Compound; Space group; System; Theory; Transition level above valence band (+1/0) [eV]; Transition level below conduction band (+1/0) [eV]
La3AgSiS7; P63; Sr on Ag's site; r2SCAN with HSE06 band edges; 2.74; 0.06